Relaxed structures from a DFT study of Cu at the coincidence interface of Rh(111) with two sheets of graphene

They can include metastable forms and reference structures, such as a clean host or a free molecule. Learned potentials proposed many of the starting structures, and made any amorphous part.

A periodic cell (C64CuRh90), relaxed in r2SCAN+rVV10 with the first 45 atoms held:
155
Lattice="9.3746 2.3196 0 -6.6962 6.9589 0 0 0 22.1977" pbc="T T T"
C -3.356 3.497 15.655
C 5.347 3.485 15.655
C 4 3.873 15.656
C 6.356 4.457 15.656
C 3.663 5.233 15.655
C 4.673 6.205 15.656
C 5.68 2.144 15.91
C 3.005 2.914 15.913
C 7.684 4.075 15.913
C -2.361 4.456 15.91
C 2.336 5.615 15.91
C 4.34 7.546 15.913
C 4.676 1.186 16.094
C 3.344 1.572 16.113
C 7.012 1.767 16.105
C -0.698 2.72 16.113
C 8.012 2.727 16.094
C 1.674 3.304 16.094
C -1.03 4.066 16.094
C 1.343 4.65 16.105
C -2.7 5.798 16.105
C -4.032 6.185 16.094
C 2.008 6.963 16.094
C 3.008 7.923 16.113
C 2.346 0.584 16.37
C 0.992 0.979 16.419
C 0.657 2.349 16.37
C 9.347 2.323 16.37
C -0.012 5.023 16.354
C -0.347 6.391 16.391
C -1.7 6.785 16.354
C 0.67 7.366 16.354
Rh 0.968 2.531 18.628
Rh 9.034 2.502 18.628
Rh -0.329 4.842 18.623
Rh -4.348 7.182 18.628
Rh -1.699 7.15 18.623
Rh 0.985 7.182 18.623
Rh -1.703 2.513 18.7
Rh 3.668 2.546 18.7
Rh 6.334 2.536 18.697
Rh -3.027 4.827 18.697
Rh 5.01 4.845 18.724
Rh 2.348 4.853 18.697
Rh 3.69 7.157 18.7
Rh 0.991 0.979 0.808
Rh 3.677 0.978 0.804
Rh -3.029 3.299 0.804
Rh -0.351 3.305 0.805
Rh 2.332 3.299 0.807
Rh 5.011 3.299 0.804
Rh 7.686 3.298 0.807
Rh -4.365 5.616 0.807
Rh -1.687 5.619 0.801
Rh 0.99 5.617 0.801
Rh 3.67 5.615 0.804
Rh -0.347 7.936 0.801
Rh 2.327 7.931 0.805
Rh -1.686 2.522 2.999
Rh 0.989 2.523 3.002
Rh 3.665 2.526 2.999
Rh 6.352 2.522 2.995
Rh 9.028 2.526 3.002
Rh -0.356 4.842 3.003
Rh 2.325 4.843 2.994
Rh 5.009 4.845 2.997
Rh -3.026 4.85 2.995
Rh -4.368 7.167 3.002
Rh -1.688 7.172 3.003
Rh 0.997 7.161 3.003
Rh 3.671 7.168 2.999
Rh 5.008 1.748 5.19
Rh -0.352 1.753 5.198
Rh 2.33 1.755 5.198
Rh -1.685 4.074 5.19
Rh 0.992 4.074 5.196
Rh 3.669 4.074 5.193
Rh 6.345 4.072 5.193
Rh -5.705 6.39 5.198
Rh -3.028 6.39 5.195
Rh -0.35 6.393 5.202
Rh 2.325 6.394 5.19
Rh 5.009 6.391 5.193
Rh 0.988 8.713 5.196
Rh 0.989 0.979 7.357
Rh 3.671 0.981 7.358
Rh -3.038 3.291 7.362
Rh -0.353 3.3 7.359
Rh 2.335 3.302 7.362
Rh 5.005 3.31 7.361
Rh 7.679 3.303 7.363
Rh -4.368 5.611 7.363
Rh -1.693 5.616 7.365
Rh 0.993 5.618 7.365
Rh 3.679 5.614 7.361
Rh -0.351 7.942 7.366
Rh 2.329 7.935 7.359
Rh -1.687 2.519 9.509
Rh 0.98 2.527 9.512
Rh 3.66 2.527 9.509
Rh 6.351 2.525 9.511
Rh 9.027 2.516 9.513
Rh -0.354 4.839 9.509
Rh 2.324 4.84 9.509
Cu 5.006 4.845 9.522
Rh -3.031 4.85 9.51
Rh -4.361 7.171 9.512
Rh -1.693 7.169 9.51
Rh 0.996 7.164 9.51
Rh 3.673 7.168 9.509
C 4.977 4.824 12.528
C 4.307 2.502 12.624
C 2.968 2.891 12.634
C -2.051 3.085 12.62
C 6.651 3.081 12.618
C 5.312 3.469 12.567
C 7.657 4.05 12.626
C 2.632 4.246 12.627
C -3.725 4.825 12.617
C 3.637 5.212 12.57
C 5.984 5.791 12.565
C 3.301 6.565 12.621
C 4.308 7.531 12.624
C 2.3 0.571 12.705
C 4.643 1.151 12.736
C -0.38 1.345 12.694
C 6.984 1.731 12.733
C 1.965 1.925 12.699
C 0.625 2.312 12.71
C 9.329 2.311 12.703
C 0.291 3.665 12.749
C -1.049 4.051 12.737
C 1.295 4.632 12.743
C -2.722 5.789 12.733
C -5.402 6.563 12.691
C 1.964 6.951 12.735
C -3.057 7.142 12.742
C 1.628 8.303 12.74
C -1.384 5.403 12.796
C 0.96 5.984 12.8
C -0.38 6.37 12.848
C -0.715 7.723 12.796
Rh -0.339 1.75 20.843
Rh 2.324 1.746 20.843
Rh 5.01 1.738 20.831
Rh -1.676 4.08 20.831
Rh 0.986 4.06 20.825
Rh 3.661 4.064 20.842
Rh 6.36 4.067 20.842
Rh -5.707 6.401 20.844
Rh -3.034 6.402 20.825
Rh -0.348 6.392 20.826
Rh 2.318 6.397 20.831
Rh 5.007 6.404 20.842
Rh 1.005 8.712 20.825

A periodic cell (C64CuRh90), relaxed in r2SCAN+rVV10 with the first 45 atoms held:
155
Lattice="9.3746 2.3196 0 -6.6962 6.9589 0 0 0 22.1977" pbc="T T T"
C -3.356 3.497 15.655
C 5.347 3.485 15.655
C 4 3.873 15.656
C 6.356 4.457 15.656
C 3.663 5.233 15.655
C 4.673 6.205 15.656
C 5.68 2.144 15.91
C 3.005 2.914 15.913
C 7.684 4.075 15.913
C -2.361 4.456 15.91
C 2.336 5.615 15.91
C 4.34 7.546 15.913
C 4.676 1.186 16.094
C 3.344 1.572 16.113
C 7.012 1.767 16.105
C -0.698 2.72 16.113
C 8.012 2.727 16.094
C 1.674 3.304 16.094
C -1.03 4.066 16.094
C 1.343 4.65 16.105
C -2.7 5.798 16.105
C -4.032 6.185 16.094
C 2.008 6.963 16.094
C 3.008 7.923 16.113
C 2.346 0.584 16.37
C 0.992 0.979 16.419
C 0.657 2.349 16.37
C 9.347 2.323 16.37
C -0.012 5.023 16.354
C -0.347 6.391 16.391
C -1.7 6.785 16.354
C 0.67 7.366 16.354
Rh 0.968 2.531 18.628
Rh 9.034 2.502 18.628
Rh -0.329 4.842 18.623
Rh -4.348 7.182 18.628
Rh -1.699 7.15 18.623
Rh 0.985 7.182 18.623
Rh -1.703 2.513 18.7
Rh 3.668 2.546 18.7
Rh 6.334 2.536 18.697
Rh -3.027 4.827 18.697
Rh 5.01 4.845 18.724
Rh 2.348 4.853 18.697
Rh 3.69 7.157 18.7
Rh 0.992 0.978 0.811
Rh 3.677 0.976 0.802
Rh -3.022 3.294 0.813
Rh -0.348 3.304 0.802
Rh 2.332 3.3 0.806
Rh 5.005 3.296 0.813
Rh 7.686 3.297 0.806
Rh -4.363 5.615 0.806
Rh -1.686 5.618 0.799
Rh 0.991 5.617 0.799
Rh 3.672 5.622 0.812
Rh -0.346 7.936 0.8
Rh 2.327 7.933 0.802
Rh -1.684 2.523 3.005
Rh 0.991 2.521 3.003
Rh 3.667 2.523 3.005
Rh 6.354 2.522 2.997
Rh 9.031 2.527 3.003
Rh -0.349 4.843 2.998
Rh 2.326 4.841 2.996
Rh 5.009 4.844 2.991
Rh -3.027 4.851 2.997
Rh -4.369 7.167 3.003
Rh -1.687 7.166 2.998
Rh 0.993 7.164 2.998
Rh 3.67 7.167 3.005
Rh -0.349 1.754 5.195
Rh 2.333 1.752 5.195
Rh 5.011 1.752 5.197
Rh -1.688 4.073 5.197
Rh 0.994 4.065 5.198
Rh 3.672 4.075 5.196
Rh 6.345 4.072 5.196
Rh -5.706 6.389 5.195
Rh -3.034 6.393 5.199
Rh -0.348 6.391 5.198
Rh 2.33 6.39 5.197
Rh 5.01 6.388 5.196
Rh 0.997 8.717 5.199
Cu 0.991 0.978 7.323
Rh 3.661 0.969 7.361
Rh -3.028 3.301 7.36
Rh -0.336 3.295 7.361
Rh 2.337 3.284 7.36
Rh 5.011 3.298 7.36
Rh 7.696 3.312 7.362
Rh -4.381 5.619 7.362
Rh -1.69 5.617 7.367
Rh 0.993 5.616 7.366
Rh 3.669 5.615 7.36
Rh -0.347 7.94 7.366
Rh 2.328 7.949 7.362
Rh -1.677 2.527 9.505
Rh 0.993 2.506 9.476
Rh 3.666 2.514 9.505
Rh 6.361 2.525 9.509
Rh 9.041 2.532 9.477
Rh -0.358 4.845 9.51
Rh 2.323 4.831 9.51
Rh 5.009 4.843 9.523
Rh -3.034 4.854 9.512
Rh -4.382 7.169 9.477
Rh -1.683 7.172 9.509
Rh 0.993 7.154 9.508
Rh 3.661 7.168 9.505
C -3.299 3.492 12.537
C 5.403 3.485 12.542
C 5.068 4.842 12.471
C 3.726 5.231 12.533
C -1.627 1.749 12.63
C 4.399 2.52 12.614
C 3.059 2.909 12.617
C -1.96 3.104 12.614
C 6.742 3.099 12.621
C 2.722 4.265 12.603
C -3.634 4.844 12.606
C -4.976 5.231 12.62
C 3.392 6.585 12.608
C -0.289 1.363 12.705
C 2.056 1.943 12.696
C 0.716 2.331 12.711
C 0.382 3.684 12.746
C -0.958 4.07 12.735
C 1.386 4.651 12.73
C -2.631 5.808 12.735
C -5.311 6.582 12.7
C -6.651 6.969 12.719
C 2.055 6.969 12.738
C -2.966 7.161 12.749
C -4.305 7.548 12.712
C -1.962 8.128 12.741
C 0.379 8.709 12.748
C -1.293 5.422 12.796
C 1.052 6.003 12.795
C -0.624 7.742 12.804
C 1.719 8.322 12.758
C -0.288 6.389 12.852
Rh -0.34 1.749 20.843
Rh 2.324 1.747 20.843
Rh 5.012 1.74 20.834
Rh -1.678 4.08 20.834
Rh 0.986 4.06 20.823
Rh 3.662 4.066 20.844
Rh 6.358 4.067 20.844
Rh -5.706 6.401 20.843
Rh -3.034 6.402 20.824
Rh -0.348 6.392 20.824
Rh 2.32 6.395 20.834
Rh 5.009 6.401 20.844
Rh 1.005 8.712 20.824

A periodic cell (C64CuRh90), relaxed in r2SCAN+rVV10 with the first 45 atoms held:
155
Lattice="9.3746 2.3196 0 -6.6962 6.9589 0 0 0 22.1977" pbc="T T T"
C -3.356 3.497 15.655
C 5.347 3.485 15.655
C 4 3.873 15.656
C 6.356 4.457 15.656
C 3.663 5.233 15.655
C 4.673 6.205 15.656
C 5.68 2.144 15.91
C 3.005 2.914 15.913
C 7.684 4.075 15.913
C -2.361 4.456 15.91
C 2.336 5.615 15.91
C 4.34 7.546 15.913
C 4.676 1.186 16.094
C 3.344 1.572 16.113
C 7.012 1.767 16.105
C -0.698 2.72 16.113
C 8.012 2.727 16.094
C 1.674 3.304 16.094
C -1.03 4.066 16.094
C 1.343 4.65 16.105
C -2.7 5.798 16.105
C -4.032 6.185 16.094
C 2.008 6.963 16.094
C 3.008 7.923 16.113
C 2.346 0.584 16.37
C 0.992 0.979 16.419
C 0.657 2.349 16.37
C 9.347 2.323 16.37
C -0.012 5.023 16.354
C -0.347 6.391 16.391
C -1.7 6.785 16.354
C 0.67 7.366 16.354
Rh 0.968 2.531 18.628
Rh 9.034 2.502 18.628
Rh -0.329 4.842 18.623
Rh -4.348 7.182 18.628
Rh -1.699 7.15 18.623
Rh 0.985 7.182 18.623
Rh -1.703 2.513 18.7
Rh 3.668 2.546 18.7
Rh 6.334 2.536 18.697
Rh -3.027 4.827 18.697
Rh 5.01 4.845 18.724
Rh 2.348 4.853 18.697
Rh 3.69 7.157 18.7
Rh 0.992 0.978 0.806
Rh 3.676 0.978 0.805
Rh -3.03 3.298 0.803
Rh -0.35 3.304 0.807
Rh 2.331 3.298 0.804
Rh 5.011 3.299 0.805
Rh 7.685 3.299 0.805
Rh -4.36 5.612 0.815
Rh -1.687 5.619 0.796
Rh 0.99 5.619 0.797
Rh 3.663 5.612 0.812
Rh -0.348 7.938 0.799
Rh 2.327 7.939 0.812
Rh -1.685 2.525 3.001
Rh 0.987 2.524 3.002
Rh 3.666 2.525 3.002
Rh 6.35 2.523 2.998
Rh 9.027 2.526 3.005
Rh -0.35 4.842 2.997
Rh 2.325 4.843 3
Rh 5.011 4.846 2.994
Rh -3.025 4.85 3.001
Rh -4.37 7.169 3.001
Rh -1.688 7.167 2.998
Rh 0.991 7.162 2.995
Rh 3.67 7.167 2.997
Rh -0.353 1.752 5.194
Rh 2.321 1.757 5.2
Rh 5.008 1.754 5.198
Rh -1.69 4.076 5.193
Rh 0.992 4.073 5.191
Rh 3.67 4.074 5.197
Rh 6.352 4.079 5.2
Rh -5.706 6.389 5.196
Rh -3.027 6.394 5.196
Rh -0.347 6.383 5.199
Rh 2.331 6.393 5.194
Rh 5.005 6.392 5.195
Rh 0.987 8.71 5.195
Cu -0.351 3.299 7.322
Rh 0.975 0.982 7.357
Rh 3.666 0.98 7.363
Rh -3.021 3.312 7.365
Rh 2.321 3.289 7.362
Rh 5.008 3.303 7.368
Rh 7.683 3.313 7.363
Rh -4.369 5.621 7.357
Rh -1.68 5.615 7.365
Rh 0.995 5.604 7.361
Rh 3.67 5.616 7.36
Rh -0.35 7.939 7.366
Rh 2.325 7.938 7.354
Rh -1.679 2.537 9.478
Rh 0.968 2.525 9.475
Rh 3.669 2.527 9.517
Rh 6.357 2.519 9.513
Rh 9.024 2.526 9.499
Rh -0.35 4.826 9.474
Rh 2.317 4.831 9.503
Rh 5.01 4.848 9.527
Rh -3.024 4.855 9.505
Rh -4.374 7.172 9.507
Rh -1.692 7.168 9.508
Rh 0.989 7.153 9.503
Rh 3.663 7.165 9.51
C -3.298 3.531 12.542
C 5.404 3.525 12.539
C 5.069 4.882 12.471
C 3.726 5.27 12.53
C -1.627 1.789 12.633
C 4.399 2.559 12.611
C 3.059 2.948 12.617
C -1.96 3.143 12.618
C 6.742 3.139 12.621
C 2.722 4.304 12.599
C -3.633 4.883 12.616
C -4.975 5.27 12.626
C 3.392 6.624 12.606
C 0.046 0.05 12.719
C 2.391 0.629 12.717
C 4.734 1.209 12.74
C -0.289 1.403 12.707
C 7.076 1.789 12.744
C 2.056 1.983 12.701
C 0.717 2.37 12.712
C 0.382 3.724 12.738
C -0.957 4.11 12.733
C 1.387 4.691 12.722
C -2.631 5.847 12.743
C -5.311 6.621 12.704
C 2.055 7.009 12.731
C -1.292 5.461 12.796
C 1.052 6.043 12.786
C -0.288 6.428 12.846
C -2.966 7.2 12.753
C -0.624 7.782 12.8
C 1.719 8.362 12.753
Rh -0.339 1.75 20.843
Rh 2.324 1.746 20.842
Rh 5.01 1.739 20.832
Rh -1.677 4.08 20.833
Rh 0.985 4.061 20.823
Rh 3.661 4.066 20.843
Rh 6.36 4.067 20.842
Rh -5.706 6.399 20.845
Rh -3.037 6.402 20.825
Rh -0.348 6.393 20.824
Rh 2.319 6.399 20.834
Rh 5.003 6.404 20.843
Rh 1.006 8.711 20.825

A periodic cell (C64Rh91), relaxed in r2SCAN+rVV10 with the first 45 atoms held:
155
Lattice="9.3746 2.3196 0 -6.6962 6.9589 0 0 0 22.1977" pbc="T T T"
C -3.356 3.497 15.655
C 5.347 3.485 15.655
C 4 3.873 15.656
C 6.356 4.457 15.656
C 3.663 5.233 15.655
C 4.673 6.205 15.656
C 5.68 2.144 15.91
C 3.005 2.914 15.913
C 7.684 4.075 15.913
C -2.361 4.456 15.91
C 2.336 5.615 15.91
C 4.34 7.546 15.913
C 4.676 1.186 16.094
C 3.344 1.572 16.113
C 7.012 1.767 16.105
C -0.698 2.72 16.113
C 8.012 2.727 16.094
C 1.674 3.304 16.094
C -1.03 4.066 16.094
C 1.343 4.65 16.105
C -2.7 5.798 16.105
C -4.032 6.185 16.094
C 2.008 6.963 16.094
C 3.008 7.923 16.113
C 2.346 0.584 16.37
C 0.992 0.979 16.419
C 0.657 2.349 16.37
C 9.347 2.323 16.37
C -0.012 5.023 16.354
C -0.347 6.391 16.391
C -1.7 6.785 16.354
C 0.67 7.366 16.354
Rh 0.968 2.531 18.628
Rh 9.034 2.502 18.628
Rh -0.329 4.842 18.623
Rh -4.348 7.182 18.628
Rh -1.699 7.15 18.623
Rh 0.985 7.182 18.623
Rh -1.703 2.513 18.7
Rh 3.668 2.546 18.7
Rh 6.334 2.536 18.697
Rh -3.027 4.827 18.697
Rh 5.01 4.845 18.724
Rh 2.348 4.853 18.697
Rh 3.69 7.157 18.7
Rh 0.991 0.978 0.808
Rh 3.676 0.977 0.805
Rh -3.029 3.298 0.805
Rh -0.35 3.303 0.805
Rh 2.331 3.298 0.807
Rh 5.011 3.299 0.805
Rh 7.686 3.297 0.808
Rh -4.366 5.615 0.808
Rh -1.688 5.617 0.799
Rh 0.991 5.617 0.799
Rh 3.669 5.614 0.805
Rh -0.348 7.936 0.8
Rh 2.327 7.931 0.805
Rh -1.687 2.521 3.002
Rh 0.989 2.522 3.003
Rh 3.665 2.524 3.002
Rh 6.35 2.521 2.998
Rh 9.028 2.524 3.003
Rh -3.027 4.848 2.998
Rh -0.351 4.843 2.997
Rh 2.325 4.843 2.998
Rh 5.008 4.844 2.996
Rh -4.368 7.165 3.003
Rh -1.689 7.166 2.997
Rh 0.992 7.163 2.997
Rh 3.67 7.166 3.002
Rh -0.352 1.751 5.198
Rh 2.329 1.753 5.197
Rh 5.007 1.752 5.196
Rh -1.69 4.071 5.196
Rh 0.989 4.073 5.195
Rh 3.668 4.073 5.197
Rh 6.345 4.071 5.197
Rh -5.706 6.389 5.197
Rh -3.027 6.39 5.195
Rh -0.35 6.391 5.196
Rh 2.329 6.39 5.196
Rh 5.008 6.389 5.196
Rh 0.988 8.709 5.196
Rh 0.989 0.977 7.359
Rh 3.667 0.977 7.361
Rh -3.03 3.296 7.367
Rh -0.351 3.297 7.361
Rh 2.329 3.296 7.362
Rh 5.006 3.298 7.366
Rh 7.685 3.298 7.364
Rh -4.37 5.616 7.363
Rh -1.692 5.616 7.363
Rh 0.99 5.616 7.363
Rh 3.669 5.616 7.366
Rh -0.351 7.938 7.364
Rh 2.328 7.937 7.361
Rh -1.688 2.525 9.518
Rh 0.981 2.52 9.511
Rh 3.665 2.518 9.517
Rh 6.354 2.519 9.516
Rh 9.028 2.518 9.513
Rh -0.356 4.843 9.508
Rh 2.319 4.835 9.514
Rh 5.005 4.841 9.532
Rh -3.031 4.852 9.515
Rh -4.369 7.167 9.513
Rh -1.687 7.165 9.509
Rh 0.99 7.156 9.509
Rh 3.664 7.161 9.518
C 5.32 3.415 12.547
C 4.985 4.771 12.478
C 3.642 5.16 12.549
C 5.993 5.74 12.537
C 4.316 2.449 12.622
C 2.976 2.838 12.638
C -2.043 3.033 12.614
C 6.659 3.028 12.618
C 7.665 3.998 12.63
C 2.639 4.194 12.63
C -3.717 4.773 12.606
C 3.308 6.513 12.617
C 4.315 7.479 12.619
C -0.372 1.292 12.707
C 1.973 1.872 12.711
C 0.633 2.259 12.725
C -1.041 3.998 12.743
C -2.714 5.736 12.733
C -5.394 6.51 12.698
C 1.972 6.898 12.745
C -3.049 7.09 12.748
C -4.389 7.477 12.713
C -2.046 8.057 12.742
C 0.296 8.637 12.745
C 2.641 9.217 12.716
C 0.299 3.613 12.763
C 1.303 4.58 12.755
C -1.376 5.35 12.799
C 0.968 5.932 12.81
C -0.707 7.671 12.803
C 1.636 8.251 12.754
C -0.372 6.318 12.857
Rh -0.34 1.749 20.843
Rh 2.324 1.746 20.843
Rh 5.011 1.738 20.833
Rh -1.676 4.08 20.833
Rh 0.986 4.059 20.824
Rh 3.66 4.063 20.842
Rh 6.36 4.067 20.843
Rh -5.707 6.401 20.843
Rh -3.035 6.402 20.824
Rh -0.348 6.392 20.824
Rh 2.317 6.397 20.833
Rh 5.007 6.404 20.842
Rh 1.005 8.712 20.824

A slab (C64CuRh90), relaxed in r2SCAN+rVV10 with the first 45 atoms held:
155
Lattice="9.3746 2.3196 0 -6.6962 6.9589 0 0 0 32.23" pbc="T T F"
C -3.356 3.497 9.67
C 5.347 3.485 9.67
C 4 3.873 9.671
C 6.356 4.457 9.671
C 3.663 5.233 9.67
C 4.673 6.205 9.671
C 5.68 2.144 9.925
C 3.005 2.914 9.928
C 7.684 4.075 9.928
C -2.361 4.456 9.925
C 2.336 5.615 9.925
C 4.34 7.546 9.928
C 4.676 1.186 10.109
C 3.344 1.572 10.128
C 7.012 1.767 10.12
C -0.698 2.72 10.128
C 8.012 2.727 10.109
C 1.674 3.304 10.109
C -1.03 4.066 10.109
C 1.343 4.65 10.12
C -2.7 5.798 10.12
C -4.032 6.185 10.109
C 2.008 6.963 10.109
C 3.008 7.923 10.128
C 2.346 0.584 10.385
C 0.992 0.979 10.434
C 0.657 2.349 10.385
C 9.347 2.323 10.385
C -0.012 5.023 10.369
C -0.347 6.391 10.406
C -1.7 6.785 10.369
C 0.67 7.366 10.369
Rh 0.968 2.531 12.643
Rh 9.034 2.502 12.643
Rh -0.329 4.842 12.638
Rh -4.348 7.182 12.643
Rh -1.699 7.15 12.638
Rh 0.985 7.182 12.638
Rh -1.703 2.513 12.715
Rh 3.668 2.546 12.715
Rh 6.334 2.536 12.712
Rh -3.027 4.827 12.712
Rh 5.01 4.845 12.739
Rh 2.348 4.853 12.712
Rh 3.69 7.157 12.715
C 5.256 3.512 6.529
C 4.921 4.866 6.5
C 3.581 5.253 6.537
C 5.926 5.833 6.528
C 6.929 1.774 6.648
C 4.251 2.546 6.585
C 2.912 2.933 6.607
C -2.11 3.126 6.574
C 6.595 3.126 6.575
C -1.106 4.092 6.646
C 7.6 4.093 6.592
C 2.577 4.286 6.59
C -3.784 4.866 6.584
C 3.247 6.606 6.589
C 4.251 7.572 6.606
C 2.242 0.613 6.68
C 4.586 1.194 6.653
C -0.437 1.387 6.66
C 1.908 1.967 6.67
C 0.568 2.353 6.674
C 9.273 2.353 6.675
C 0.233 3.706 6.669
C 1.239 4.673 6.656
C -1.441 5.445 6.674
C -2.78 5.832 6.652
C 0.904 6.026 6.68
C -0.436 6.412 6.703
C -5.458 6.605 6.67
C 1.908 6.992 6.656
C -3.115 7.186 6.674
C -0.771 7.766 6.675
C 1.573 8.346 6.67
Rh 5.012 1.74 14.85
Rh -1.675 4.081 14.85
Rh 0.986 4.059 14.84
Rh -3.034 6.403 14.838
Rh -0.346 6.392 14.84
Rh 2.319 6.397 14.847
Rh 1.006 8.713 14.841
Rh -0.338 1.749 14.858
Rh 2.325 1.746 14.86
Rh 3.661 4.064 14.859
Rh 6.361 4.068 14.859
Rh -5.706 6.401 14.862
Rh 5.007 6.405 14.86
Rh 0.993 0.979 17.027
Rh 3.676 0.977 17.02
Rh -3.028 3.3 17.019
Rh -0.35 3.305 17.02
Rh 2.332 3.3 17.023
Rh 5.011 3.3 17.02
Rh 7.687 3.3 17.023
Rh -4.366 5.617 17.026
Rh -1.688 5.619 17.013
Rh 0.991 5.618 17.013
Rh 3.669 5.617 17.02
Rh -0.347 7.939 17.013
Rh 2.327 7.934 17.023
Rh -1.685 2.524 19.216
Rh 0.993 2.524 19.218
Rh 3.668 2.526 19.217
Rh 6.352 2.523 19.212
Rh 9.031 2.532 19.228
Rh -3.024 4.849 19.211
Rh -0.348 4.845 19.215
Rh 2.327 4.845 19.211
Rh 5.011 4.846 19.21
Rh -4.361 7.164 19.227
Rh -1.685 7.167 19.21
Rh 0.994 7.166 19.21
Rh 3.667 7.167 19.225
Rh -0.347 1.75 21.413
Rh 2.333 1.757 21.417
Rh 5.011 1.753 21.411
Rh -1.685 4.074 21.41
Rh 0.992 4.075 21.411
Rh 3.672 4.074 21.412
Rh 6.35 4.073 21.411
Rh -5.702 6.392 21.424
Rh -3.026 6.394 21.407
Rh -0.345 6.392 21.409
Rh 2.337 6.394 21.407
Rh 5.014 6.391 21.412
Rh 0.991 8.709 21.413
Rh 0.993 0.984 23.585
Rh 3.673 0.976 23.58
Rh -3.018 3.304 23.581
Rh -0.348 3.315 23.589
Rh 2.326 3.304 23.584
Rh 5.011 3.3 23.579
Rh 7.692 3.301 23.581
Rh -4.36 5.619 23.585
Rh -1.671 5.615 23.588
Rh 0.982 5.612 23.588
Rh 3.669 5.622 23.579
Rh -0.345 7.931 23.584
Rh 2.33 7.936 23.584
Rh -1.696 2.529 25.724
Rh 0.992 2.526 25.726
Rh 3.67 2.52 25.732
Rh 6.355 2.53 25.732
Rh 9.021 2.528 25.732
Rh -3.024 4.848 25.726
Rh 2.334 4.839 25.723
Rh 5.005 4.852 25.731
Rh -4.361 7.173 25.732
Rh -1.679 7.173 25.724
Rh 0.996 7.167 25.726
Rh 3.675 7.16 25.732
Cu -0.346 4.847 25.774

A slab (C64Rh91), relaxed in r2SCAN+rVV10 with the first 45 atoms held:
155
Lattice="9.3746 2.3196 0 -6.6962 6.9589 0 0 0 32.23" pbc="T T F"
C -3.356 3.497 9.67
C 5.347 3.485 9.67
C 4 3.873 9.671
C 6.356 4.457 9.671
C 3.663 5.233 9.67
C 4.673 6.205 9.671
C 5.68 2.144 9.925
C 3.005 2.914 9.928
C 7.684 4.075 9.928
C -2.361 4.456 9.925
C 2.336 5.615 9.925
C 4.34 7.546 9.928
C 4.676 1.186 10.109
C 3.344 1.572 10.128
C 7.012 1.767 10.12
C -0.698 2.72 10.128
C 8.012 2.727 10.109
C 1.674 3.304 10.109
C -1.03 4.066 10.109
C 1.343 4.65 10.12
C -2.7 5.798 10.12
C -4.032 6.185 10.109
C 2.008 6.963 10.109
C 3.008 7.923 10.128
C 2.346 0.584 10.385
C 0.992 0.979 10.434
C 0.657 2.349 10.385
C 9.347 2.323 10.385
C -0.012 5.023 10.369
C -0.347 6.391 10.406
C -1.7 6.785 10.369
C 0.67 7.366 10.369
Rh 0.968 2.531 12.643
Rh 9.034 2.502 12.643
Rh -0.329 4.842 12.638
Rh -4.348 7.182 12.643
Rh -1.699 7.15 12.638
Rh 0.985 7.182 12.638
Rh -1.703 2.513 12.715
Rh 3.668 2.546 12.715
Rh 6.334 2.536 12.712
Rh -3.027 4.827 12.712
Rh 5.01 4.845 12.739
Rh 2.348 4.853 12.712
Rh 3.69 7.157 12.715
C 5.291 3.44 6.536
C 4.956 4.794 6.502
C 3.617 5.181 6.535
C 5.961 5.761 6.53
C 4.287 2.474 6.591
C 2.948 2.861 6.611
C -2.074 3.055 6.582
C 6.631 3.054 6.585
C 7.635 4.021 6.602
C 2.613 4.215 6.591
C -3.749 4.795 6.581
C 3.282 6.534 6.584
C 4.287 7.501 6.601
C -0.401 1.315 6.668
C 1.944 1.895 6.674
C 0.604 2.281 6.681
C 0.269 3.635 6.676
C -1.071 4.02 6.653
C 1.274 4.601 6.658
C -1.405 5.374 6.678
C -2.745 5.76 6.652
C 0.939 5.954 6.68
C -0.401 6.34 6.706
C -5.423 6.533 6.667
C 1.944 6.92 6.654
C -3.079 7.114 6.675
C -4.418 7.5 6.681
C -0.735 7.694 6.681
C -2.075 8.081 6.658
C 1.608 8.274 6.672
C 0.269 8.661 6.655
C 2.613 9.24 6.677
Rh 5.012 1.739 14.85
Rh -1.675 4.08 14.85
Rh 0.987 4.06 14.84
Rh -3.033 6.403 14.84
Rh -0.346 6.392 14.841
Rh 2.319 6.397 14.849
Rh 1.006 8.713 14.84
Rh -0.337 1.749 14.86
Rh 2.325 1.746 14.859
Rh 3.661 4.064 14.859
Rh 6.362 4.068 14.859
Rh -5.705 6.401 14.859
Rh 5.008 6.404 14.859
Rh 0.992 0.98 17.024
Rh 3.677 0.979 17.02
Rh -3.028 3.3 17.02
Rh -0.35 3.305 17.02
Rh 2.332 3.3 17.023
Rh 5.011 3.301 17.02
Rh 7.687 3.3 17.023
Rh -4.365 5.618 17.023
Rh -1.687 5.619 17.014
Rh 0.992 5.618 17.014
Rh 3.671 5.617 17.02
Rh -0.347 7.939 17.014
Rh 2.327 7.934 17.02
Rh -1.684 2.524 19.218
Rh 0.991 2.525 19.22
Rh 3.668 2.526 19.218
Rh 6.352 2.523 19.214
Rh 9.031 2.527 19.22
Rh -0.348 4.845 19.213
Rh 2.328 4.846 19.213
Rh 5.01 4.846 19.211
Rh -3.023 4.85 19.213
Rh -4.365 7.168 19.22
Rh -1.686 7.167 19.213
Rh 0.994 7.165 19.213
Rh 3.673 7.169 19.218
Rh -0.347 1.754 21.417
Rh 2.334 1.755 21.417
Rh 5.012 1.754 21.412
Rh -1.685 4.074 21.412
Rh 0.994 4.075 21.412
Rh 3.673 4.074 21.412
Rh 6.35 4.073 21.412
Rh -5.702 6.392 21.417
Rh -3.022 6.392 21.412
Rh -0.345 6.393 21.411
Rh 2.334 6.393 21.412
Rh 5.012 6.392 21.412
Rh 0.993 8.712 21.412
Rh 0.994 0.981 23.584
Rh 3.673 0.981 23.584
Rh -3.024 3.301 23.582
Rh -0.346 3.302 23.584
Rh 2.333 3.302 23.585
Rh 5.011 3.3 23.582
Rh 7.689 3.3 23.585
Rh -4.362 5.62 23.585
Rh -1.684 5.62 23.585
Rh 0.993 5.621 23.585
Rh 3.672 5.621 23.582
Rh -0.346 7.939 23.585
Rh 2.332 7.94 23.584
Rh -1.686 2.528 25.733
Rh 0.993 2.529 25.733
Rh 3.671 2.529 25.733
Rh 6.348 2.529 25.733
Rh 9.028 2.529 25.733
Rh -3.025 4.848 25.733
Rh -0.347 4.848 25.733
Rh 2.332 4.849 25.732
Rh 5.01 4.848 25.732
Rh -4.365 7.168 25.733
Rh -1.687 7.168 25.734
Rh 0.993 7.168 25.733
Rh 3.672 7.168 25.733
